At the RPBE ΔSCF on r2SCAN+rVV10 geometries level, a surface Al atom (bonded to 6 Ni and 4 Al, and to O of the adsorbate; 0.1 Å above the adsorbate-free surface's top heavy atom) beside intact adsorbed H2O on pristine NiAl(110) (1.08 nm⁻² coverage) (remark: its lab check passed, but had no case like this; its calibration, in a metal, may not carry over) shows an Al 2p3/2 core-level binding energy (CLBE, Fermi-level reference, aligned to one measured peak) of 72.90 eV. At the r2SCAN meta-GGA level, a free-standing 0.66 nm thick (100) film of CoSi (P213) (12 atomic layers, both faces Co/Si-terminated and cut 0.87 Å above the next Co/Si layer, with 5.2 H atoms/nm² adsorbed in an ordered layer on the top face, 300 K, current along the more conductive in-plane <100> axis, by projection on atomic spheres) (remark: magnetic here, unlike the bulk, perhaps spuriously) shows a relative contribution of atomic layer 12 from the top (cobalt) to the ballistic conductance of 16.2 %. According to ωB97M-V/SMD//B3LYP-D4, Si–H bond scission by HF$_2$⁻(aq) in the SiGe model cluster Si(GeH$_3$)(SiH$_3$)(OH)–H (3 added explicit waters, c(etchant) = 1 mol/L, along the associative path) (remark: this method missed its lab check) has a ΔG(separated reactants → reactant complex) at 25 °C of 19.2 kJ mol⁻¹, a Gibbs energy of activation Δ‡G for TS1 measured from the isolated reactants (formation of the Si-F bond, 25 °C) of 46.0 kJ mol⁻¹, a ΔG(INT) vs. separated reactants (adduct, 25 °C) of 33.3 kJ mol⁻¹, a ΔG(TS2, Si–H cleavage + H transfer) vs. separated reactants at 25 °C of 51.9 kJ mol⁻¹ and a relative free energy of the product complex (PC) at 25 °C, with the sum of the isolated reactants set to zero of -65.5 kJ mol⁻¹. According to DFT-LDA, wurtzite AlN with Be on 4.17% of the cation sites and Zr on 4.17% of the cation sites (stress-free, one quasi-random Al44Be2Zr2N48 cell, single domain) (remark: not checked against measurements) has a piezoelectric tensor element e33 of 1.82 C/m², a piezoelectric tensor element e31 of -0.67 C/m², a piezoelectric tensor element e15 of -0.35 C/m² and an e$_{31}$,f of -1.32 C/m². At the RPBE//rev-vdW-DF2 level, Al(C$_2$H$_5$)$_2$F* → Al(C$_2$H$_5$)$_2$* + F* on Al/Rh-terminated RhAl(110) (remark: the top lies below the separated reactants or products) shows an activation barrier relative to the adsorbed reactant of 0.55 eV and an apparent activation energy relative to the gas-phase reactant of -0.10 eV. According to rev-vdW-DF2, a single Ru adatom supported on a MoSe$_2$ monolayer sheet (adsorbed without reacting with the surface) (remark: the same calculation in r2SCAN+rVV10 missed its lab check) has an adatom binding energy E$_b$, free-atom reference (positive = bound) of 2.80 eV. According to HISS, Ir$_\text{Ge}$ in germanium (spin-polarized, total moment 0 μB at charge state +1 and 1 μB at charge state 0) (remark: this method missed its lab check) has an E(+1/0) - E$_{VBM}$ of 0.38 eV and an E$_{CBM}$ - E(+1/0) of 0.68 eV. According to r2SCAN meta-GGA, S$_\text{C}$ in 4H-silicon carbide (4H polytype, charge +2, on the C site with 4 Si at 1.88 to 1.90 Å, atom: Si with 3 C at 1.83 to 1.84 Å and 1 S at 2.18 Å, 2.2 Å from the defect) has a Si Bader charge q (ground state) of 2.72 e and a Bader charge difference Δq of Si (defective minus pristine crystal) of -0.02 e. At the r2SCAN on r2SCAN+rVV10 geometries level, a t-Hf$_{0.5}$Zr$_{0.5}$O$_2$ (112) slab in vacuum (P42/nmc, 8 cation layers) (planes indexed in a 3.6 × 3.6 × 5.2 Å lattice, alternating hafnium and zirconium planes, 2 Cl replacing oxygen at each of 1 site(s) per 37 Å² per face) (remark: not checked against measurements; the film left that phase as it relaxed, and what it became depends on the search; rough, as the bare film leaves this phase) shows a ΔE per O → 2 Cl exchange vs. the bare slab (HCl in, H$_2$O out, negative if favorable) of -2.617 eV. According to HSE06 (relaxed in HSE06), interstitial H in amorphous In-Ga-Zn oxide (In:Ga:Zn = 1:4:1) (174-atom sample no. 6, Fermi level at the conduction band minimum, against ½H2) (remark: a learned potential made the glass; the activation energy is too high, to judge by measurements) has a formation energy of the most stable site plus percolation barrier for migration, charge +1 of 0.85 eV. According to RPBE, cobalt at the coincidence-lattice interface between the (111) face of Cu and the (0001) face of Ru (areal solute density 1/0.72 nm⁻², commensurate 13:12 surface cells, θ = 16.1°, ε(Ru) = -2.7%, -2.7%) (remark: not checked against measurements; an idealized interface, with no sites tried inside the Ru) has a min E$_{seg}$ vs. substitutional solute in bulk Cu (E$_{seg}$ < 0: segregation favored) of -0.22 eV. According to ωB97X-D3(BJ), gaseous RhH(SiH3)Cl(CO) has a μ of 2.98 D.